Relaxed structures from a DFT study of interstitial N at the threading edge (a-type) dislocation in AlN (P63mc)

They can include metastable forms and reference structures, such as a clean host or a free molecule. Learned potentials proposed many of the starting structures, and made any amorphous part.

The defect in the dipole's cell (Al340N341, charge -1), relaxed in r2SCAN:
681
Lattice="26.4386 0 -0.0002 1.6211 26.9622 -0.0001 0 0 9.9566" pbc="T T T"
Al 20.721 13.592 -0.001
Al 17.807 13.804 0.002
Al 14.897 14.023 0
Al 19.335 16.462 0.007
Al 16.434 16.701 0.011
Al 13.488 16.877 0.003
Al 18.079 19.361 0.025
Al 15.094 19.531 0.012
Al 12.052 19.638 0
Al 16.94 22.121 0.014
Al 13.737 22.266 0.001
Al 18.785 24.631 0.001
N 21.713 20.74 0.128
Al 20.189 21.9 0.131
Al 20.914 19.006 0.156
N 8.99 9.053 1.824
N 22.208 16.19 1.834
N 25.082 16.401 1.835
N 23.513 19.012 1.771
N 26.347 19.32 1.823
N 24.087 21.809 1.842
N 22.176 0.149 1.892
N 18.905 0.192 1.903
N 25.48 0.251 1.888
N 2.367 0.417 1.889
N 15.582 0.371 1.905
N 5.688 0.587 1.895
N 12.267 0.561 1.905
N 8.978 0.659 1.902
N 20.562 2.817 1.895
N 23.797 2.824 1.891
N 0.633 2.926 1.891
N 17.315 2.9 1.902
N 3.949 3.094 1.894
N 14.012 3.076 1.904
N 7.31 3.299 1.901
N 10.66 3.292 1.905
N 19.004 5.514 1.897
N 22.184 5.473 1.891
N 25.372 5.512 1.89
N 2.16 5.636 1.895
N 15.798 5.636 1.904
N 5.455 5.853 1.904
N 12.515 5.854 1.912
N 8.983 6.242 1.935
N 20.661 8.18 1.887
N 23.726 8.173 1.882
N 17.618 8.281 1.891
N 26.78 8.264 1.88
N 3.341 8.452 1.877
N 14.633 8.467 1.889
N 6.218 8.739 1.856
N 11.763 8.746 1.863
N 19.217 10.95 1.885
N 22.198 10.87 1.876
N 25.186 10.924 1.869
N 1.693 11.109 1.871
N 16.281 11.143 1.89
N 4.597 11.36 1.868
N 13.38 11.377 1.881
N 7.492 11.611 1.858
N 10.486 11.615 1.863
N 20.725 13.598 1.876
N 23.682 13.571 1.856
N 17.816 13.819 1.893
N 26.599 13.767 1.86
N 3.067 14.013 1.865
N 14.907 14.043 1.89
N 5.994 14.226 1.867
N 11.981 14.238 1.88
N 8.988 14.302 1.872
N 19.334 16.473 1.898
N 1.536 16.672 1.852
N 16.434 16.716 1.902
N 4.479 16.869 1.864
N 13.49 16.891 1.891
N 7.476 16.973 1.873
N 10.495 16.98 1.882
N 18.051 19.366 1.912
N 2.873 19.502 1.856
N 15.077 19.54 1.901
N 5.91 19.621 1.872
N 12.045 19.641 1.892
N 8.979 19.669 1.882
N 27.393 22.039 1.863
N 16.902 22.114 1.916
N 4.185 22.204 1.874
N 7.379 22.302 1.884
N 10.554 22.322 1.893
N 13.722 22.259 1.903
N 22.143 24.414 1.9
N 25.517 24.53 1.879
N 18.76 24.64 1.911
N 2.417 24.714 1.879
N 15.46 24.819 1.909
N 5.71 24.873 1.886
N 12.202 24.943 1.901
N 8.965 24.961 1.894
N 20.907 19.049 2.005
N 20.076 21.932 1.989
Al 22.322 20.543 2.153
Al 25.004 18.194 2.403
Al 1.439 18.47 2.443
Al 25.808 21.06 2.413
Al 2.616 21.275 2.444
Al 23.859 23.586 2.43
Al 27.231 23.817 2.443
Al 18.926 1.997 2.477
Al 22.177 1.954 2.47
Al 25.451 2.045 2.47
Al 2.321 2.206 2.471
Al 15.631 2.164 2.481
Al 5.658 2.388 2.474
Al 12.306 2.365 2.481
Al 8.983 2.471 2.478
Al 20.585 4.613 2.478
Al 23.783 4.62 2.475
Al 0.57 4.717 2.475
Al 17.377 4.697 2.482
Al 3.844 4.88 2.478
Al 14.119 4.866 2.486
Al 7.207 5.089 2.5
Al 10.768 5.083 2.505
Al 19.107 7.31 2.485
Al 22.191 7.267 2.48
Al 25.281 7.307 2.478
Al 1.911 7.426 2.48
Al 16.055 7.429 2.49
Al 4.91 7.617 2.483
Al 13.068 7.621 2.492
Al 7.736 7.922 2.492
Al 10.246 7.926 2.496
Al 20.687 9.972 2.483
Al 23.707 9.964 2.477
Al 17.693 10.078 2.489
Al 26.712 10.058 2.474
Al 3.227 10.25 2.474
Al 14.751 10.268 2.488
Al 6.128 10.515 2.473
Al 11.853 10.523 2.481
Al 8.99 10.752 2.476
Al 19.218 12.736 2.489
Al 22.198 12.65 2.476
Al 25.188 12.707 2.467
Al 1.682 12.907 2.466
Al 16.298 12.944 2.491
Al 4.592 13.149 2.47
Al 13.387 13.167 2.486
Al 7.508 13.362 2.478
Al 10.471 13.367 2.483
Al 23.693 15.334 2.457
Al 20.71 15.368 2.485
Al 17.821 15.616 2.5
Al 26.599 15.56 2.452
Al 3.061 15.809 2.461
Al 14.914 15.839 2.493
Al 6.001 16.001 2.472
Al 11.972 16.014 2.487
Al 8.987 16.073 2.48
Al 22.217 17.906 2.48
Al 19.401 18.261 2.548
Al 16.518 18.517 2.502
Al 4.419 18.655 2.461
Al 13.538 18.678 2.491
Al 7.455 18.755 2.472
Al 10.506 18.762 2.482
Al 18.47 21.139 2.485
Al 15.277 21.323 2.486
Al 5.807 21.404 2.462
Al 12.122 21.427 2.481
Al 8.971 21.455 2.473
Al 20.381 23.662 2.481
Al 17.071 23.898 2.481
Al 4.097 23.987 2.457
Al 13.804 24.048 2.482
Al 7.354 24.091 2.468
Al 10.578 24.112 2.476
Al 22.154 26.242 2.465
Al 25.466 26.324 2.461
Al 18.828 26.424 2.476
Al 2.358 26.499 2.462
Al 15.512 26.613 2.481
Al 5.678 26.665 2.467
Al 12.226 26.742 2.478
Al 8.965 26.759 2.473
N 7.705 7.833 4.345
N 10.278 7.834 4.348
N 8.992 10.722 4.333
N 23.707 15.298 4.333
N 26.62 15.529 4.336
N 22.219 17.842 4.326
N 25.042 18.142 4.277
N 1.453 18.447 4.335
N 22.514 20.58 4.326
N 25.811 21.057 4.342
N 18.923 2.024 4.389
N 22.179 1.979 4.382
N 25.454 2.071 4.379
N 2.324 2.236 4.381
N 15.627 2.195 4.393
N 5.662 2.417 4.389
N 12.299 2.393 4.397
N 8.983 2.495 4.393
N 20.586 4.628 4.382
N 23.784 4.636 4.379
N 0.568 4.735 4.379
N 17.379 4.713 4.388
N 3.841 4.902 4.384
N 14.121 4.887 4.393
N 7.222 5.122 4.394
N 10.749 5.117 4.399
N 19.111 7.307 4.378
N 22.191 7.268 4.374
N 25.278 7.306 4.37
N 1.899 7.419 4.367
N 16.069 7.419 4.378
N 4.88 7.593 4.362
N 13.1 7.595 4.371
N 20.683 9.96 4.372
N 23.709 9.952 4.365
N 26.719 10.041 4.361
N 17.687 10.061 4.377
N 3.235 10.228 4.362
N 14.747 10.247 4.377
N 6.133 10.486 4.354
N 11.85 10.493 4.362
N 22.196 12.63 4.362
N 19.203 12.713 4.374
N 25.202 12.682 4.351
N 1.701 12.881 4.354
N 16.286 12.924 4.382
N 4.609 13.126 4.357
N 13.375 13.145 4.375
N 7.518 13.341 4.353
N 10.465 13.346 4.359
N 20.695 15.334 4.365
N 17.821 15.604 4.391
N 3.079 15.785 4.35
N 14.907 15.819 4.384
N 6.013 15.985 4.357
N 11.966 15.998 4.373
N 8.989 16.06 4.364
N 19.436 18.269 4.425
N 16.529 18.5 4.399
N 4.425 18.645 4.355
N 13.539 18.668 4.386
N 7.458 18.75 4.366
N 10.507 18.757 4.376
N 18.447 21.135 4.412
N 2.613 21.283 4.359
N 15.277 21.326 4.4
N 5.806 21.412 4.369
N 12.123 21.432 4.388
N 8.971 21.462 4.378
N 23.848 23.63 4.358
N 20.393 23.743 4.402
N 27.23 23.845 4.359
N 17.066 23.926 4.405
N 4.099 24.012 4.37
N 7.356 24.11 4.378
N 10.578 24.129 4.386
N 13.801 24.066 4.395
N 22.152 26.28 4.388
N 25.467 26.353 4.377
N 2.362 26.532 4.374
N 18.822 26.465 4.394
N 15.505 26.644 4.396
N 5.683 26.694 4.38
N 8.967 26.783 4.386
N 12.223 26.766 4.392
Al 5.441 5.861 4.939
Al 12.53 5.861 4.946
Al 8.987 6.297 4.864
Al 8.991 8.995 4.946
Al 26.612 13.751 4.95
Al 25.087 16.385 4.927
Al 1.541 16.654 4.941
Al 23.523 18.973 4.879
Al 26.32 19.293 4.921
Al 2.858 19.493 4.946
Al 23.994 21.786 4.863
Al 27.365 22.048 4.925
Al 4.174 22.216 4.949
Al 25.499 24.534 4.937
Al 2.407 24.734 4.947
Al 18.902 0.214 4.964
Al 22.175 0.168 4.955
Al 25.477 0.271 4.952
Al 2.365 0.443 4.955
Al 15.582 0.396 4.972
Al 5.688 0.61 4.959
Al 12.268 0.581 4.968
Al 8.979 0.676 4.963
Al 20.562 2.832 4.963
Al 23.797 2.841 4.958
Al 0.63 2.948 4.957
Al 17.315 2.919 4.966
Al 3.947 3.119 4.957
Al 14.014 3.098 4.966
Al 7.31 3.324 4.954
Al 10.66 3.316 4.958
Al 19.009 5.522 4.965
Al 22.184 5.481 4.963
Al 25.368 5.523 4.959
Al 2.148 5.647 4.955
Al 15.809 5.644 4.963
Al 20.662 8.178 4.969
Al 23.725 8.172 4.965
Al 17.622 8.274 4.973
Al 26.777 8.259 4.962
Al 3.335 8.438 4.962
Al 14.641 8.452 4.973
Al 6.221 8.705 4.956
Al 11.76 8.711 4.963
Al 19.211 10.939 4.976
Al 22.198 10.863 4.969
Al 25.192 10.913 4.962
Al 1.702 11.093 4.959
Al 16.275 11.128 4.977
Al 4.609 11.338 4.96
Al 13.37 11.355 4.973
Al 7.504 11.583 4.962
Al 10.476 11.587 4.967
Al 20.719 13.585 4.977
Al 23.69 13.557 4.961
Al 17.812 13.81 4.982
Al 3.081 13.993 4.954
Al 14.897 14.024 4.98
Al 6.007 14.207 4.961
Al 11.971 14.219 4.974
Al 8.989 14.287 4.966
Al 22.214 16.167 4.973
Al 19.358 16.476 5
Al 16.439 16.703 4.99
Al 4.485 16.855 4.955
Al 13.49 16.876 4.982
Al 7.479 16.964 4.964
Al 10.494 16.971 4.973
Al 21.034 19.097 4.952
Al 18.089 19.359 5.025
Al 15.097 19.53 4.992
Al 5.904 19.619 4.959
Al 12.053 19.637 4.979
Al 8.98 19.668 4.968
Al 19.994 22.035 5.045
Al 16.911 22.128 4.999
Al 7.377 22.313 4.961
Al 10.557 22.33 4.97
Al 13.731 22.266 4.98
Al 22.143 24.445 4.958
Al 18.759 24.674 4.99
Al 15.464 24.838 4.976
Al 5.707 24.894 4.956
Al 8.966 24.977 4.963
Al 12.204 24.958 4.97
N 23.593 18.973 6.743
N 6.218 8.739 6.834
N 11.763 8.747 6.841
N 8.991 9.054 6.802
N 25.186 10.923 6.848
N 1.694 11.107 6.848
N 4.598 11.359 6.846
N 7.493 11.611 6.837
N 10.487 11.616 6.841
N 23.683 13.574 6.837
N 26.603 13.761 6.836
N 3.069 14.011 6.843
N 5.996 14.225 6.845
N 8.99 14.302 6.85
N 22.216 16.204 6.829
N 25.097 16.387 6.807
N 1.542 16.67 6.831
N 4.483 16.869 6.843
N 21.012 19.209 6.832
N 26.371 19.313 6.804
N 2.884 19.503 6.832
N 5.915 19.622 6.849
N 24.079 21.796 6.779
N 20.079 21.958 6.848
N 27.399 22.043 6.828
N 22.176 0.148 6.871
N 18.905 0.191 6.881
N 25.48 0.248 6.865
N 2.367 0.416 6.867
N 15.583 0.372 6.885
N 5.688 0.587 6.873
N 12.267 0.561 6.883
N 8.978 0.659 6.88
N 20.562 2.817 6.873
N 23.797 2.823 6.87
N 0.632 2.925 6.869
N 17.315 2.9 6.88
N 3.949 3.094 6.873
N 14.012 3.077 6.883
N 7.31 3.299 6.879
N 10.66 3.293 6.883
N 19.004 5.515 6.875
N 22.184 5.473 6.87
N 25.372 5.512 6.869
N 2.159 5.636 6.873
N 15.798 5.636 6.883
N 5.455 5.853 6.882
N 12.515 5.855 6.89
N 8.983 6.242 6.913
N 20.661 8.182 6.866
N 23.725 8.174 6.861
N 17.619 8.284 6.87
N 26.78 8.263 6.858
N 3.342 8.451 6.855
N 14.634 8.469 6.867
N 22.199 10.873 6.855
N 19.219 10.954 6.864
N 16.284 11.148 6.868
N 13.381 11.378 6.86
N 20.729 13.607 6.855
N 17.826 13.835 6.872
N 14.911 14.046 6.869
N 11.983 14.238 6.858
N 19.367 16.517 6.884
N 16.444 16.723 6.878
N 13.496 16.892 6.869
N 7.479 16.973 6.852
N 10.498 16.98 6.86
N 18.075 19.388 6.899
N 15.092 19.539 6.88
N 12.051 19.641 6.87
N 8.983 19.669 6.86
N 16.909 22.118 6.897
N 4.188 22.205 6.85
N 7.381 22.303 6.862
N 10.556 22.322 6.872
N 13.726 22.258 6.882
N 22.149 24.413 6.881
N 25.514 24.519 6.853
N 18.761 24.644 6.898
N 2.417 24.714 6.856
N 15.459 24.82 6.886
N 5.71 24.874 6.864
N 12.202 24.943 6.879
N 8.965 24.961 6.872
Al 22.661 20.522 7.27
Al 22.177 1.954 7.449
Al 25.451 2.043 7.447
Al 2.321 2.206 7.449
Al 25.189 12.707 7.446
Al 1.685 12.903 7.444
Al 4.593 13.149 7.448
Al 23.701 15.339 7.439
Al 26.61 15.55 7.429
Al 3.067 15.807 7.439
Al 22.221 17.945 7.416
Al 25.056 18.161 7.399
Al 1.46 18.467 7.423
Al 4.427 18.655 7.44
Al 25.845 21.058 7.371
Al 2.623 21.277 7.418
Al 5.809 21.404 7.439
Al 23.866 23.584 7.408
Al 27.235 23.818 7.42
Al 4.099 23.988 7.435
Al 7.355 24.091 7.446
Al 22.155 26.243 7.447
Al 25.466 26.321 7.434
Al 2.359 26.499 7.439
Al 5.679 26.665 7.445
Al 18.927 1.997 7.455
Al 15.632 2.165 7.461
Al 5.658 2.388 7.452
Al 12.306 2.365 7.46
Al 8.984 2.471 7.456
Al 20.585 4.613 7.457
Al 23.783 4.62 7.453
Al 0.57 4.717 7.453
Al 17.377 4.697 7.461
Al 3.845 4.88 7.457
Al 14.119 4.867 7.465
Al 7.207 5.089 7.478
Al 10.769 5.083 7.483
Al 19.108 7.311 7.464
Al 22.191 7.268 7.459
Al 25.281 7.307 7.456
Al 1.911 7.426 7.458
Al 16.056 7.43 7.468
Al 4.91 7.617 7.462
Al 13.069 7.622 7.47
Al 7.736 7.922 7.47
Al 10.247 7.926 7.475
Al 20.687 9.973 7.462
Al 23.707 9.964 7.456
Al 17.695 10.081 7.467
Al 26.712 10.058 7.453
Al 3.228 10.248 7.452
Al 14.754 10.271 7.465
Al 6.128 10.514 7.452
Al 11.854 10.524 7.46
Al 8.991 10.752 7.454
Al 19.222 12.743 7.468
Al 22.199 12.653 7.455
Al 16.305 12.952 7.468
Al 13.391 13.169 7.465
Al 7.509 13.362 7.456
Al 10.473 13.367 7.461
Al 20.717 15.378 7.47
Al 17.842 15.641 7.474
Al 14.923 15.843 7.472
Al 6.004 16.001 7.45
Al 11.976 16.014 7.465
Al 8.989 16.073 7.458
Al 19.494 18.347 7.474
Al 16.542 18.52 7.484
Al 13.547 18.679 7.469
Al 7.458 18.755 7.451
Al 10.51 18.762 7.46
Al 18.494 21.156 7.482
Al 15.284 21.323 7.471
Al 12.125 21.427 7.46
Al 8.972 21.455 7.451
Al 20.397 23.654 7.469
Al 17.069 23.902 7.467
Al 13.805 24.048 7.461
Al 10.579 24.112 7.455
Al 18.83 26.425 7.465
Al 15.512 26.614 7.46
Al 12.227 26.742 7.456
Al 8.965 26.759 7.451
N 22.922 20.681 9.162
N 25.277 7.307 9.348
N 1.898 7.42 9.345
N 4.88 7.593 9.34
N 13.1 7.594 9.349
N 7.705 7.834 9.323
N 10.278 7.834 9.326
N 20.684 9.961 9.35
N 23.708 9.954 9.343
N 26.718 10.044 9.34
N 3.235 10.228 9.34
N 6.133 10.486 9.332
N 11.85 10.493 9.341
N 8.992 10.722 9.311
N 22.196 12.636 9.339
N 25.198 12.689 9.33
N 1.701 12.881 9.333
N 4.609 13.125 9.335
N 7.518 13.341 9.331
N 10.465 13.346 9.337
N 20.697 15.345 9.344
N 23.7 15.32 9.313
N 26.622 15.527 9.315
N 3.081 15.785 9.329
N 6.014 15.985 9.336
N 8.989 16.06 9.342
N 22.175 17.922 9.284
N 25.05 18.138 9.272
N 1.461 18.447 9.314
N 4.43 18.645 9.334
N 7.459 18.75 9.345
N 25.893 21.077 9.305
N 2.634 21.285 9.335
N 5.812 21.413 9.347
N 23.894 23.657 9.337
N 27.245 23.854 9.339
N 4.104 24.014 9.348
N 18.923 2.02 9.367
N 22.179 1.98 9.361
N 25.456 2.076 9.356
N 2.325 2.239 9.359
N 15.629 2.189 9.372
N 5.663 2.418 9.367
N 12.3 2.392 9.375
N 8.983 2.495 9.372
N 20.586 4.627 9.361
N 23.784 4.636 9.357
N 0.569 4.737 9.357
N 17.38 4.711 9.366
N 3.841 4.903 9.362
N 14.122 4.885 9.372
N 7.223 5.122 9.373
N 10.75 5.116 9.377
N 19.112 7.307 9.356
N 22.191 7.268 9.352
N 16.069 7.419 9.356
N 17.687 10.061 9.355
N 14.746 10.246 9.355
N 19.205 12.716 9.353
N 16.284 12.92 9.358
N 13.375 13.144 9.353
N 17.808 15.593 9.362
N 14.903 15.818 9.362
N 11.965 15.998 9.351
N 19.408 18.245 9.365
N 16.518 18.497 9.375
N 13.537 18.668 9.364
N 10.507 18.757 9.354
N 18.479 21.143 9.406
N 15.284 21.326 9.381
N 12.125 21.433 9.366
N 8.973 21.462 9.356
N 20.417 23.688 9.392
N 17.068 23.923 9.383
N 7.358 24.111 9.356
N 10.579 24.129 9.364
N 13.803 24.066 9.373
N 22.155 26.275 9.368
N 18.83 26.446 9.378
N 25.477 26.369 9.35
N 2.366 26.538 9.352
N 15.507 26.641 9.375
N 5.684 26.696 9.358
N 8.968 26.784 9.364
N 12.224 26.766 9.37
Al 8.987 6.297 9.842
Al 18.904 0.207 9.943
Al 22.177 0.168 9.932
Al 25.483 0.279 9.93
Al 2.368 0.446 9.934
Al 15.588 0.385 9.949
Al 5.689 0.611 9.937
Al 12.269 0.58 9.946
Al 8.98 0.676 9.941
Al 20.562 2.831 9.941
Al 23.798 2.842 9.936
Al 17.316 2.917 9.944
Al 0.632 2.951 9.935
Al 3.948 3.12 9.935
Al 14.016 3.095 9.944
Al 7.31 3.324 9.932
Al 10.661 3.315 9.936
Al 19.009 5.521 9.943
Al 22.184 5.482 9.941
Al 25.368 5.524 9.937
Al 2.149 5.649 9.933
Al 15.81 5.643 9.941
Al 5.441 5.861 9.918
Al 12.531 5.859 9.924
Al 20.662 8.179 9.947
Al 23.725 8.174 9.943
Al 26.777 8.26 9.94
Al 3.335 8.438 9.941
Al 6.221 8.705 9.934
Al 11.76 8.71 9.941
Al 8.991 8.995 9.924
Al 22.198 10.866 9.947
Al 25.19 10.917 9.94
Al 1.702 11.093 9.938
Al 4.609 11.338 9.938
Al 7.504 11.583 9.941
Al 10.476 11.587 9.945
Al 23.685 13.57 9.938
Al 26.612 13.75 9.93
Al 3.082 13.993 9.932
Al 6.007 14.207 9.939
Al 8.989 14.287 9.945
Al 22.208 16.214 9.932
Al 25.093 16.384 9.916
Al 1.543 16.654 9.92
Al 4.486 16.854 9.934
Al 7.479 16.964 9.943
Al 23.534 18.981 9.873
Al 26.334 19.301 9.9
Al 2.865 19.494 9.926
Al 5.907 19.619 9.938
Al 8.98 19.669 9.947
Al 24.196 21.859 9.907
Al 27.407 22.059 9.914
Al 4.185 22.219 9.929
Al 7.38 22.314 9.939
Al 10.558 22.331 9.948
Al 22.15 24.431 9.935
Al 25.521 24.564 9.92
Al 2.416 24.742 9.926
Al 5.71 24.896 9.934
Al 8.967 24.978 9.941
Al 12.206 24.958 9.948
Al 17.623 8.274 9.951
Al 14.641 8.45 9.951
Al 19.212 10.941 9.954
Al 16.274 11.126 9.954
Al 13.37 11.354 9.951
Al 11.971 14.219 9.952
Al 10.494 16.971 9.951
Al 15.469 24.833 9.955
